| Formula | Space group | System | Theory | Remark | Result |
|---|---|---|---|---|---|
| double perovskite Ca2NiWO6(010) surface | - | film 8.3 angstroms in thickness | HSEsol | - | electron affinity (EA) 3.31 eV |
| rocksalt YS(001) surface | - | film 10.9 angstroms in thickness | HSE06 | - | vacuum work function 2.30 eV |
| MgZnSe2(010) surface | Pmc2_1 | film 7.1 angstroms in thickness | r²SCAN+D3(BJ)+SOC | - | electron affinity (EA) 3.29 eV |
| GeGa4Se7 | Pc | neutral Se vacancy (site 6 of 7), 48-atom cell | HSE06 | - | calculated maximum gap around the Fermi energy 1.891 eV; calculated ε(lowest unoccupied) − ε(highest occupied) 1.891 eV |
| Ta5C2N3 | Cm | neutral vacancy on the C sublattice (site 1 of 2), 30-atom simulation cell, with respect to the elemental phases | r²SCAN+SOC | doubtful: it includes the strain energy of another functional's geometry | ΔEf 2.06 eV |
| Cu2GeS3 | Cmc21 | - | GGA-PBEsol | without LO-TO splitting | top zone-centre optical mode 396 cm⁻¹ |
| Pt3S2Se4 | - | substitutional Te impurity at the Se site (site 1 of 2) in a sheet, 1 of 12 replaced | HSEsol | - | calculated maximum gap around the Fermi energy 1.858 eV; calculated ε(lowest unoccupied) − ε(highest occupied) 1.858 eV |
| La4YIn5 | P4/mmm | (110) surface, 10.8 Å film | HSE06 | - | vacuum work function 3.00 eV |